{"formula": "Zr5OsIr2", "sg": "No. 38", "xc": "r2SCAN", "magnetization M [μB per atom]": 0.00}
{"formula": "Ni2SiO4 (dinickel orthosilicate)", "sg": "No. 227", "xc": "r²SCAN+U+rVV10", "magnetization M [μB per atom]": 0.00}
{"formula": "Pb3SnTe4", "sg": "No. 123", "xc": "HSE06+D3", "magnetization M [μB per atom]": 0.00}
{"formula": "Mn7F16", "sg": "No. 2", "xc": "r²SCAN+U", "magnetization M [μB per atom]": 1.00}
{"formula": "Ti2Al", "sg": "I4/mcm", "xc": "r2SCAN", "magnetization M [μB per atom]": 0.00}
{"formula": "NiAl2", "sg": "No. 139", "xc": "r2SCAN", "magnetization M [μB per atom]": 0.00}
{"formula": "BaCaAlF7", "sg": "No. 13", "xc": "r²SCAN+rVV10", "magnetization M [μB per atom]": 0.00}
{"formula": "Ca2Au17", "sg": "No. 166", "xc": "r²SCAN+rVV10", "magnetization M [μB per atom]": 0.00}
{"formula": "Bi11Sc12AsO48", "sg": "C2", "xc": "r²SCANh", "magnetization M [μB per atom]": 0.00}
{"formula": "HfFe4P2", "sg": "No. 136", "xc": "r2SCAN", "magnetization M [μB per atom]": 1.31}
{"formula": "SrCaCd4", "sg": "No. 44", "xc": "r2SCAN", "magnetization M [μB per atom]": 0.00}
{"formula": "Ca4PtZn3", "sg": "No. 25", "xc": "r2SCAN", "magnetization M [μB per atom]": 0.00}
{"formula": "FeIn7V8O28", "sg": "No. 1", "xc": "r²SCAN+U", "remark": "the magnetic order is undecided", "magnetization M [μB per atom]": 0.25}
{"formula": "Ti3CO3", "sg": "No. 11", "xc": "r2SCAN", "magnetization M [μB per atom]": 0.00}
{"formula": "La5AsSe4", "sg": "No. 139", "xc": "r²SCAN+rVV10", "magnetization M [μB per atom]": 0.00}
{"formula": "BiB3O6 (BIBO)", "sg": "No. 29", "xc": "r2SCAN", "magnetization M [μB per atom]": 0.00}
{"formula": "SrPd2Al", "sg": "No. 59", "xc": "r2SCAN", "magnetization M [μB per atom]": 0.00}
{"formula": "layered perovskite KLaTiO4", "xc": "HSE06", "magnetization M [μB per atom]": 0.00}
{"formula": "h-indium manganite", "sg": "No. 185", "xc": "r²SCAN+U", "remark": "the magnetic order is undecided", "magnetization M [μB per atom]": 0.27}
{"formula": "Sm2(CN2)3", "sg": "No. 12", "xc": "r²SCAN+rVV10", "remark": "4f moments left out", "magnetization M [μB per atom]": 0.00}
{"formula": "Tb2NiAl4Si2", "sg": "No. 139", "xc": "r2SCAN", "remark": "4f moments left out", "magnetization M [μB per atom]": 0.00}
{"formula": "AgHg12Cd11O24", "sg": "No. 12", "xc": "r²SCANh", "remark": "the magnetic order is undecided", "magnetization M [μB per atom]": 0.02}
{"formula": "Zr2Zn3Ga", "sg": "No. 166", "xc": "r2SCAN", "magnetization M [μB per atom]": 0.00}
{"formula": "CdSnSb2", "sg": "No. 122", "xc": "HSE06+D3", "magnetization M [μB per atom]": 0.00}
{"formula": "Rb3InS3", "sg": "C2/m", "xc": "HSE06", "magnetization M [μB per atom]": 0.00}
{"formula": "SrAg2SnS4", "sg": "No. 23", "xc": "r²SCAN+rVV10", "magnetization M [μB per atom]": 0.00}
{"formula": "FeB-type HfSi", "sg": "Pnma", "xc": "r²SCAN+rVV10", "magnetization M [μB per atom]": 0.00}
{"formula": "Sc4As3Te", "sg": "No. 65", "xc": "PBEsol", "magnetization M [μB per atom]": 0.00}
{"formula": "Pb27CrSn8Te36", "sg": "No. 38", "xc": "r²SCAN+rVV10", "remark": "the magnetic order is undecided", "magnetization M [μB per atom]": 0.06}
{"formula": "Sr2F5", "sg": "Ibam", "xc": "r²SCAN+rVV10", "remark": "the magnetic order is undecided", "magnetization M [μB per atom]": 0.14}
{"formula": "Cd3TeSe2", "sg": "No. 44", "xc": "r2SCAN", "magnetization M [μB per atom]": 0.00}
{"formula": "RuRh3", "sg": "No. 221", "xc": "r2SCAN", "magnetization M [μB per atom]": 0.00}